According to binary-encounter-Bethe (BEB) theory on Hartree-Fock orbitals with an ωB97M-V threshold, gaseous AlH2(AsH3) (name: (arsine)dihydridoaluminium) (remark: this method missed its lab check) has a peak total electron-impact ionization cross section of 9.89 Å².

According to binary-encounter-Bethe (BEB) theory on Hartree-Fock orbitals with an ωB97M-V threshold, gaseous SiEt(OMe) (name: ethyl(methoxo)silicon) (remark: this method missed its lab check) has a peak total electron-impact ionization cross section of 13.3 Å².

According to binary-encounter-Bethe (BEB) theory on Hartree-Fock orbitals with an ωB97M-V threshold, gaseous Hf(NMe2)3(OAc) (name: (acetato)tris(dimethylamido)hafnium) (remark: not checked against measurements) has a peak total electron-impact ionization cross section of 33.8 Å² and an electron energy at the peak of the ionization cross section of 80 eV.

At the binary-encounter-Bethe (BEB) theory on G0W0 levels//ωB97X-D3(BJ) level, gaseous Si(CH2Ph)F3 (name: (benzyl)trifluorosilane) (remark: this method missed its lab check) shows a peak total electron-impact ionization cross section of 21.5 Å².

According to binary-encounter-Bethe (BEB) theory on Hartree-Fock orbitals with an ωB97M-V threshold, gaseous GaH2(AsH3) (name: (arsine)dihydridogallium) (remark: this method missed its lab check) has a peak total electron-impact ionization cross section of 9.38 Å².

At the binary-encounter-Bethe (BEB) theory on G0W0 levels//ωB97X-D3(BJ) level, gaseous MoHF4 (name: tetrafluorohydridomolybdenum) (remark: not checked against measurements) shows a peak total electron-impact ionization cross section of 9.38 Å² and an electron energy at the peak of the ionization cross section of 110 eV.

At the binary-encounter-Bethe (BEB) theory on G0W0 levels//ωB97X-D3(BJ) level, gaseous CCl2 (name: dichloromethylene) (remark: this method missed its lab check) shows a peak total electron-impact ionization cross section of 8.53 Å².

According to binary-encounter-Bethe (BEB) theory on G0W0 levels//ωB97X-D3(BJ), gaseous GaMe(NMe3) (name: methyl(trimethylamine)gallium) (remark: this method missed its lab check) has a peak total electron-impact ionization cross section of 19.0 Å².